trigonal MoLa₂O₆ (P3̄1m); PET-OMat-S (machine-learned potential); lowest zone-centre optic mode frequency (negative when imaginary) -121.1 1/cm
Nb3Mo3CuAl (R3); MACE-MPA-0 (machine-learned potential); volume 16 Å^3/atom
In3As2Sb (P3m1); r²SCAN+D3(BJ); ΔEf -0.3 eV per atom
tetragonal NbScBa₂O₆ (P4/mmm), [110] axis strained uniaxially by +2%; GGA-PBEsol; theoretical band gap Eg 0.6 eV
orthorhombic ordered WGe₀.₅Si₁.₅ (Amm2), +3% biaxial strain in (100), no Poisson relaxation; PET-OMAD-S (machine-learned potential); energy relative to the unstrained structure 38.82 meV atom⁻¹; half-trace of the in-plane stress tensor (compression negative) 13.92 GPa
trigonal Mo₂WN₃ (P3̄m1), [0001] axis strained uniaxially by +2%; r²SCAN+rVV10; density of states N(E) averaged over approximately EF ± 0.4 eV 0.475 states/eV per atom
monoclinic ordered Ga₀.₅Al₀.₅P₀.₇₅Sb₀.₂₅ (Pm); GGA-PBEsol; volume 22 Å^3/atom
NdMn7O12 (Im-3); PBE+U; ΔEf -2.2 eV per atom
hexagonal PtCoFe₂ (P6̄m2); SevenNet-0 (machine-learned potential); ΔEf 0.0 eV per atom
rhombohedral Nb₃Ti₄ZrN₈ (R3m), [0001] axis strained uniaxially by +3%; DFT-LDA; avg. transverse strain εT -0.948 %
trigonal ordered Hg₀.₂₅Zn₀.₇₅Se (P3m1); GGA-PBE; volume 25 Å^3/atom
Li4CuCoO4 (P2/m), -0.5% biaxial strain in the (001) plane; GGA-PBE; longest Co bond length in the first coordination shell 1.893 angstrom; (001) out-of-plane strain 0.372 %
orthorhombic ordered TiTaSi₁.₅Ge₀.₅ (Pmm2); MACE-MPA-0 (machine-learned potential); bulk elastic modulus 136 GPa
Cd2Zn2S3Se (Pm); RPBE; volume 25 Å^3/atom
monoclinic SbP₄TaO₁₀ (Pc); GGA-PBE; volume 15 Å^3/atom
monoclinic BiScCaTe₂Se₂ (P2/m), in the unit cell of CaYScTe₂Se₂; GGA-PBEsol (remark: doubtful); average electron effective mass 0.41 m_e
cubic silicon(IV) selenide (Pa3̄); r²SCAN+D3(BJ) (remark: doubtful: it includes the strain energy of another functional's geometry); ΔEf 0.0 eV per atom; vs measured: SiSe2 (phase not stated): formation enthalpy = -177.6 kJ/mol (single crystal, 298.15 K, fluorine combustion calorimetry)
tetragonal ordered W₀.₅Mo₀.₅Co₃ (P4/mmm); GGA-PBE; ΔEf 0.0 eV per atom
trigonal PbSi₂C₃ (P3m1), external pressure of 1.5 GPa; GGA-PBEsol; lowest zone-centre optic mode frequency (negative when imaginary) 103.1 1/cm
lead monosulfide, 2D sheet; HSE (remark: doubtful); ionization potential 7.4 eV
orthorhombic Ga₂YN₃ (Immm); PET-OMAD-S (machine-learned potential); ΔEf -0.7 eV per atom
rhombohedral ordered Cd₀.₂Zn₀.₈S₀.₈Te₀.₂ (R3m), ε_biax = +2% in the (0001) plane; GGA-PBE; energy relative to the unstrained structure 5.741 meV atom⁻¹; half-trace of the in-plane stress tensor (compression negative) 2.107 GPa
tetragonal Co₉NbTaTi (P4mm), ε_biax = +2% in the (001) plane; MS2; density of states N(E) averaged over approximately EF ± 0.4 eV 0.652 states/eV per atom; energy relative to the unstrained structure 11.89 meV atom⁻¹; half-trace of the in-plane stress tensor (compression negative) 8.014 GPa
trigonal MgCd₂Se₃ (P3m1); PET-OMAD-S (machine-learned potential); volume 27 Å^3/atom